r2SCAN+SOC gives tetragonal CuGaPd6 [P4/mmm] a density of states within about 0.4 eV of the Fermi level of 0.838 states/eV per atom.
optB88-vdW predicts that trigonal HfZn8Zr3 [P3m1] has a density of states within about 0.4 eV of the Fermi level of 0.972 states/eV per atom.
r2SCAN+rVV10 predicts that Fe3Pt6MnNi2 [C2/m] (remark: not the ground state) has a density of states within about 0.4 eV of the Fermi level of 0.643 states/eV per atom, a spin polarisation near the Fermi level of -57.64 % and a largest spin moment on one atom of 4.020 μB.
HSE06 hybrid DFT gives Ga_Ag^{×} in tetragonal AgGa2In [P4/mmm] (supercell size: 32 atoms) a density of states within about 0.4 eV of the Fermi level of 0.319 states/eV per atom.
HSE06 hybrid DFT predicts that Co_Sn^{×} in tetragonal CoLa5Sn [P4/mmm] (supercell size: 28 atoms) has a density of states within about 0.4 eV of the Fermi level of 0.895 states/eV per atom.
DFT (PBEsol) predicts that W_Zr in tetragonal Pt9YZr2 [P4/mmm] (1/4 substitution) has a density of states within about 0.4 eV of the Fermi level of 0.320 states/eV per atom.
optB88-vdW predicts that a sheet of Hf2TiSe4Te2 (remark: doubtful) has a density of states within about 0.4 eV of the Fermi level of 0.294 states/eV per atom.
DFT-LDA predicts that Au substituting for Zn in Y2Pd4ZnSi3 [P-4m2] (1 in 4) has a density of states within about 0.4 eV of the Fermi level of 0.567 states/eV per atom.
DFT (PBEsol) gives TiP4 [Cmmm] a density of states within about 0.4 eV of the Fermi level of 0.447 states/eV per atom, a shear modulus (Hill average) of 68.69 GPa, a Young's modulus (Hill average) of 170.7 GPa, a Poisson's ratio (Hill average) of 0.242, a longitudinal speed of sound in a polycrystal of 7.447 km/s and a transverse speed of sound in a polycrystal of 4.343 km/s.
HSE06 hybrid DFT predicts that cubic CoTi2 [Fd-3m] has a density of states within about 0.4 eV of the Fermi level of 0.712 states/eV per atom.
DFT-LDA gives monoclinic S5SeTaW2 [Cm] a density of states within about 0.4 eV of the Fermi level of 0.369 states/eV per atom.
DFT (PBEsol) gives V3Ni [Pm-3n] a density of states within about 0.4 eV of the Fermi level of 1.345 states/eV per atom.
DFT (PBEsol) predicts that Hf_Zr^{×} in rhombohedral Ge2HfZr [R-3m] (supercell size: 28 atoms) has a density of states within about 0.4 eV of the Fermi level of 0.268 states/eV per atom.
HSE06 hybrid DFT gives V_Pd^{×} (11-fold site) in tetragonal NbPd5Zn [P4/mmm] (supercell size: 28 atoms) a density of states within about 0.4 eV of the Fermi level of 0.182 states/eV per atom.
LDA (VWN) predicts that Cu_Pd^{×} in tetragonal CuPdV3 [I4mm] (supercell size: 25 atoms) has a density of states within about 0.4 eV of the Fermi level of 0.917 states/eV per atom.
MS-PBEl gives tetragonal Co2Ge2V [I4/mmm] a density of states within about 0.4 eV of the Fermi level of 0.739 states/eV per atom, a spin polarisation near the Fermi level of 15.85 % and a largest spin moment on one atom of 2.046 μB.
optPBE-vdW predicts that triclinic Cu3P2Y [P-1] has a density of states within about 0.4 eV of the Fermi level of 0.244 states/eV per atom.
r2SCAN meta-GGA predicts that Pb substituting for Si in Y5Si3 [P63/mcm] (1 in 12) has a density of states within about 0.4 eV of the Fermi level of 0.563 states/eV per atom.
DFT (PBEsol) predicts that Al substituting for Co in Zr4CoP [P4/mcc] (1 in 4) has a density of states within about 0.4 eV of the Fermi level of 0.965 states/eV per atom.
r2SCAN meta-GGA predicts that Ag6Cu5Al [Amm2] has a density of states within about 0.4 eV of the Fermi level of 0.301 states/eV per atom.
r2SCAN meta-GGA predicts that Al_i^{×} in cubic Al2COSc6 [Fm-3m] (supercell size: 30 atoms) has a density of states within about 0.4 eV of the Fermi level of 0.497 states/eV per atom.
HSE06 hybrid DFT predicts that a neutral Ir-on-Zn antisite (14-fold site) in Ir4Zn3Si [I4/mmm] (32-atom cell) has a density of states within about 0.4 eV of the Fermi level of 0.198 states/eV per atom.
HSE06 hybrid DFT gives Pd_Pt in gamma′-AlPt3 (1/24 substitution) a density of states within about 0.4 eV of the Fermi level of 0.502 states/eV per atom.
r2SCAN meta-GGA predicts that a neutral Sn vacancy (site 2 of 6) in Sn6GeSi5 [Pm] (24-atom cell) has a density of states within about 0.4 eV of the Fermi level of 0.204 states/eV per atom.